Computed values

* Hf2NiSi2 [C2/m], (010) facet, 7.7 Å film: vdW-DF3-opt2 density of states within about 0.2 eV of the Fermi level 0.731 states/eV per atom